Calculated properties

Within DFT-LDA, the yttrium scandium aluminum nitride YScAl<sub>2</sub>N<sub>4</sub> (space group Cmmm) (remark: doubtful: it includes the strain energy of another functional's geometry) is found to have a formation energy from the elements of -1.55 eV per atom.
Sr2Al3InS8 (space group Pm) was studied in PBE+D3(BJ) (remark: doubtful: it includes the strain energy of another functional's geometry), where its formation energy from the elements equals -1.46 eV per atom.
the cadmium iridium oxide CdIrO<sub>3</sub> (space group Cmcm) was studied in MACE-MPA-0 (machine-learned potential), where its formation energy from the elements equals -0.94 eV per atom.
Zn4Te3Se (space group Amm2) was studied in PET-OMAD-S (machine-learned potential), where its formation energy from the elements equals -0.45 eV per atom.
the hafnium zirconium titanium hydride HfZr<sub>2</sub>Ti<sub>3</sub>H<sub>6</sub> (space group Pm) was studied in vdW-DF-cx, where its formation energy from the elements equals -0.45 eV per atom.
Within DFT (PBEsol), a sheet of W2MoReSe4S4 is found to have a formation energy from the elements of -0.63 eV per atom.
Within PET-MAD-S 1.6 (machine-learned potential), Na3Sc3Ag6AsP5 (space group P3) is found to have a formation energy from the elements of -0.64 eV per atom.
Rb<sub>2</sub>Pb<sub>2</sub>Cl<sub>3</sub>IBr<sub>2</sub> (space group Pmm2) was studied in DFT (PBEsol), where its formation energy from the elements equals -1.37 eV per atom.
Within DFT (PBEsol), the Lu-Sc-Os compound LuSc<sub>3</sub>Os<sub>8</sub> (space group P3m1) is found to have a formation energy from the elements of -0.36 eV per atom.
Within PW91, Cs<sub>2</sub>PdHgICl<sub>5</sub> (space group I4mm) is found to have a formation energy from the elements of -1.32 eV per atom.
A 2D form of BiSb<sub>3</sub>SeTe<sub>5</sub> (space group Cm) (1-layer slab) was studied in r²SCAN+rVV10 (remark: doubtful: it includes the strain energy of another functional's geometry), where its formation energy from the elements equals -0.14 eV per atom.
Within PBE+D3(BJ), chalcopyrite CuInSe2 (space group I-42d) (remark: doubtful: it includes the strain energy of another functional's geometry) is found to have a formation energy from the elements of -0.38 eV per atom. In experiments on it, the formation enthalpy is -200 kJ/mol.
the sodium silver aluminum oxide Na<sub>2</sub>AgAl<sub>3</sub>O<sub>6</sub> (space group C2/m) was studied in DFT (PBEsol), where its formation energy from the elements equals -2.33 eV per atom.
Within PBE+D3(BJ), the indium aluminum phosphide InAl<sub>2</sub>P<sub>3</sub> (space group P3m1) (remark: doubtful: it includes the strain energy of another functional's geometry) is found to have a formation energy from the elements of -0.42 eV per atom.
the magnesium mercury telluride MgHg<sub>3</sub>Te<sub>4</sub> (space group P-43m) was studied in RPBE, where its formation energy from the elements equals -0.47 eV per atom.
Within DFT (PBE), CoAg (space group R-3m) is found to have a formation energy from the elements of 0.44 eV per atom.
MgCd<sub>2</sub>PAs (space group P3m1) was studied in revPBE (remark: doubtful: it includes the strain energy of another functional's geometry), where its formation energy from the elements equals -0.21 eV per atom.
Within DFT (PBEsol), Pb<sub>3</sub>Cd<sub>2</sub>SeTe<sub>4</sub> (space group R-3m) is found to have a formation energy from the elements of -0.36 eV per atom.
Pb<sub>5</sub>Se<sub>4</sub>Te (space group C2/m) was studied in PET-OMat-S (machine-learned potential), where its formation energy from the elements equals -0.53 eV per atom.
Within SevenNet-0+D3(BJ) (machine-learned potential), a 2D form of Cu<sub>2</sub>WP<sub>2</sub>Cl<sub>2</sub> (space group Fmm2) (1-layer slab) is found to have a formation energy from the elements of 0.05 eV per atom.
Sr2HfTiO6 (space group P4mm) was studied in DFT (PBEsol), where its formation energy from the elements equals -3.35 eV per atom.
Nb<sub>5</sub>Se<sub>2</sub>S<sub>2</sub> (space group C2/m) was studied in DFT (PBEsol), where its formation energy from the elements equals -0.90 eV per atom.
Within PBE+D3(BJ), 2H-WSSe is found to have a formation energy from the elements of -0.76 eV per atom.
Within DFT-LDA, the tungsten molybdenum telluride WMoTe<sub>4</sub> (space group Pmmn) (remark: doubtful: it includes the strain energy of another functional's geometry) is found to have a formation energy from the elements of -0.19 eV per atom.